r2SCAN meta-GGA gives one impact of a neutral 25 eV Ar atom on bare Si(100), with buckled dimers (p(2×2)) (incident along the normal, on a line that passes 1.31 Å from Si 0.7 Å below the top and 0.90 Å from Si 1.4 Å below the top, slab at 0 K) (remark: not checked against measurements; one trajectory, not a mean) a reaction energy for initial slab + free projectile → relaxed slab + outgoing species at rest of 1.35 eV.